DFT results

Within r2SCAN+SOC, MgTiPtPd (F-43m) is found to have a ΔE_f of -0.80 eV atom⁻¹.

Within r2SCAN meta-GGA, HfZrW2V4Ge4 (I4mm) is found to have a ΔE_f of -0.36 eV atom⁻¹.